First-principles data

With ωB97M-V/C-PCM//B3LYP-D4, we obtain for F⁻-induced Si–O bond scission in the SiO2 model cluster Si(OH)F2-OSiH3 in water (4 extra explicit H2O, [etchant] = 1 M, associative pathway) (remark: this method missed its lab check; in ωB97M-V/SMD it lies below a neighboring minimum, so is no barrier from that side; the vibrations don't confirm a saddle) a Gibbs energy of the first transition state relative to the separated reactants (Si-F forms, 25 °C) of 14.1 kJ/mol. With PBE0-D3(BJ)/SMD//B3LYP-D4, we obtain for the oxidation of the Si–Ge bond in the SiGe cluster model Si(OH)2F-GeH3 by H2O2 in aqueous solution (explicit solvation by 3 extra waters, 1 molar etchant, oxidation in more than one elementary step) (remark: this method missed its lab check; in ωB97M-V/SMD it lies below a neighboring minimum, so is no barrier from that side) a Gibbs energy of the first transition state relative to the separated reactants (Si-O forms and H transfer, 25 °C) of 44.2 kJ/mol. Calculations on OH⁻ attack on a GaCl2(H2O)-AsH2 cluster representing GaAs with Ga–As bond rupture in aqueous medium (3 extra explicit H2O, [etchant] = 1 M, hydrolysis pathway) with ωB97M-V/SMD//B3LYP-D4 (remark: this method missed its lab check; includes the metal's uptake of water; the metal may hold too few waters) yield a Gibbs energy of the first transition state relative to the separated reactants (Ga-O forms and Ga-As breaks, 25 °C) of 45.0 kJ/mol and a Gibbs energy of the intermediate relative to the separated reactants (with the bond broken and no new group other than water on the metal, 25 °C) of 26.0 kJ/mol. Calculations on the aqueous cleavage of the Nb-O bond of NbO(OH)2-ONbO(OH)2 (a cluster model of Nb2O5) by HF2⁻ (3 further explicit waters, etchant at 1 mol/L, a path on which the metal first binds the new group) with PBE0-D3(BJ)/SMD//B3LYP-D4 (remark: this method missed its lab check; in ωB97M-V/SMD it lies below a neighboring minimum, so is no barrier from that side; includes the metal's uptake of water; the metal may hold too few waters; forms with a further bridge, which can be much lower, were left out) yield a Gibbs energy of the first transition state relative to the separated reactants (Nb-F forms and H transfer, 25 °C) of -7.8 kJ/mol. Calculations on the aqueous cleavage of the Ge-Ge bond of Ge(OGeH3)(GeH3)2-GeH3 (a cluster model of germanium under its native oxide) by F⁻ (explicit solvation by 3 extra waters, 1 molar etchant, direct channel, not via an adduct) with LC-ωPBE-D3(BJ)/SMD//B3LYP-D4 (remark: this method missed its lab check; no saddle was found, so a constrained structure stands in for it) yield a Gibbs energy of the first transition state relative to the separated reactants (Ge-F forms and Ge-Ge breaks, 25 °C) of 140.0 kJ/mol. Calculations on the breaking of the silicon-hydrogen bond in SiH(GeH3)(OH)-H (a molecular model of SiGe) by the F⁻ ion in water (3 extra explicit H2O, [etchant] = 1 M, associative pathway) with r2SCAN-D4/SMD//B3LYP-D4 (remark: this method missed its lab check; no saddle was found, so a constrained structure stands in for it) yield a Gibbs energy of the first transition state relative to the separated reactants (Si-F forms, 25 °C) of 44.4 kJ/mol and a Gibbs energy of the second transition state relative to the separated reactants (Si-H breaks, 25 °C) of 70.1 kJ/mol. Calculations on the aqueous cleavage of the Si-N bond of Si(SiH3)3-NHSiH3 (a cluster model of silicon-rich nitride) by water (associative route in pure H₂O, 3 explicit waters in addition to the reactants) with LC-ωPBE-D3(BJ)/SMD//B3LYP-D4 (remark: this method missed its lab check; in ωB97M-V/SMD it lies below a neighboring minimum, so is no barrier from that side) yield a Gibbs energy of the first transition state relative to the separated reactants (Si-O forms and 2 H transfers, 25 °C) of 104.0 kJ/mol and a Gibbs energy of the second transition state relative to the separated reactants (Si-N breaks and H transfer, 25 °C) of 99.0 kJ/mol. With LC-ωPBE-D3(BJ)/SMD//B3LYP-D4, we obtain for the oxidation of the Si–H bond in the silicon cluster model SiH(SiH3)F–H by HO2⁻ in aqueous solution (explicit solvation by 3 extra waters, 1 molar etchant, oxidation in more than one elementary step) (remark: this method missed its lab check; no saddle was found, so a constrained structure stands in for it) a Gibbs energy of the first transition state relative to the separated reactants (Si-O forms, 25 °C) of 24.8 kJ/mol. Calculations on the aqueous cleavage of the Si-Si bond of SiF3-SiH2CH3 (a cluster model of carbon-doped silicon) by F⁻ (3 extra explicit H2O, [etchant] = 1 M, associative pathway) with r2SCAN-D4/SMD//B3LYP-D4 (remark: this method missed its lab check; no saddle was found, so a constrained structure stands in for it) yield a Gibbs energy of the first transition state relative to the separated reactants (Si-F forms, 25 °C) of 28.1 kJ/mol. With PBE0-D3(BJ)/SMD//B3LYP-D4, we obtain for the aqueous cleavage of the Al-O bond of [Al(OH)3-OSi(OH)3]⁻ (a cluster model of a silicate of Al) by H2O2 (keeping its O-O bond) (3 additional explicit water molecules, 1 M etchant, pathway in which the metal first binds the incoming group) (remark: this method missed its lab check; includes the metal's uptake of water; the metal may hold too few waters; forms with a further bridge, which can be much lower, were left out) a Gibbs energy of the first transition state relative to the separated reactants (Al-O forms and H transfer, 25 °C) of 50.7 kJ/mol. With ωB97M-V/SMD//B3LYP-D4, we obtain for the Ge-N bond-breaking reaction in wet etching of an oxidized germanium nitride surface (modeled as the cluster GeF3-NHGe(OH)3) by aqueous H3PO4 (3 extra explicit H2O, [etchant] = 1 M, associative pathway) (remark: this method missed its lab check; no saddle was found, so a constrained structure stands in for it) a Gibbs energy of the first transition state relative to the separated reactants (Ge-O forms and H transfer, 25 °C) of 23.0 kJ/mol. Calculations on the aqueous cleavage of the Si-H bond of Si(OSiH3)(SiH3)2-H (a cluster model of silicon's native oxide) by F⁻ with NH4⁺ (3 further explicit waters, etchant at 1 mol/L, its parts already together, associative path) with ωB97M-V/C-PCM//B3LYP-D4 (remark: this method missed its lab check; no saddle was found, so a constrained structure stands in for it) yield a Gibbs energy of the first transition state relative to the separated reactants (Si-F forms, 25 °C) of 58.7 kJ/mol. With PBE0-D3(BJ)/SMD//B3LYP-D4, we obtain for the aqueous cleavage of the Sn-O bond of Sn(CH3)(OH)2-OSn(OH)2CH3 (a cluster model of a tin-oxo resist) by H2PO4⁻ (3 further explicit waters, etchant at 1 mol/L, a path on which the metal first binds the new group) (remark: this method missed its lab check; includes the metal's uptake of water; the metal may hold too few waters; forms with a further bridge, which can be much lower, were left out) a Gibbs energy of the first transition state relative to the separated reactants (Sn-O forms, 25 °C) of -2.9 kJ/mol, a Gibbs energy of the second intermediate relative to the separated reactants (with the bond whole and a new group other than water on the metal, 25 °C) of -32.9 kJ/mol and a Gibbs energy of the product complex relative to the separated reactants (25 °C) of -19.7 kJ/mol. Calculations on aqueous-phase Si–N bond scission by H3PO4 + H3O⁺ in the SiCN model cluster Si(CH3)2(NH2)-NHSiH3 (associative reaction path, 1 M etchant as a preformed complex, 3 added explicit waters) with ωB97M-V/SMD//B3LYP-D4 (remark: this method missed its lab check; the vibrations don't confirm a saddle) yield a Gibbs energy of the first transition state relative to the separated reactants (Si-O forms, 25 °C) of -17.1 kJ/mol. Calculations on aqueous-phase Si–N bond scission by HF + H3O⁺ in the SiCN model cluster SiF3-NHSi(CH3)3 (associative reaction path, 1 M etchant as a preformed complex, 3 added explicit waters) with r2SCAN-D4/SMD//B3LYP-D4 (remark: this method missed its lab check; no saddle was found, so a constrained structure stands in for it) yield a Gibbs energy of the first transition state relative to the separated reactants (Si-F forms and H transfer, 25 °C) of 42.3 kJ/mol. With ωB97M-V/C-PCM//B3LYP-D4, we obtain for the aqueous cleavage of the Si-O bond of Si(OH)3-OSi(CH3)3 (a cluster model of a silylated oxide or low-k film) by water (associative route in pure H₂O, 3 explicit waters in addition to the reactants) (remark: this method missed its lab check; in ωB97M-V/SMD it lies below a neighboring minimum, so is no barrier from that side) a Gibbs energy of the first transition state relative to the separated reactants (Si-O forms and 2 H transfers, 25 °C) of 103.2 kJ/mol, a Gibbs energy of the second transition state relative to the separated reactants (H transfer, 25 °C) of 99.8 kJ/mol and a Gibbs energy of the third transition state relative to the separated reactants (Si-O breaks, 25 °C) of 78.5 kJ/mol.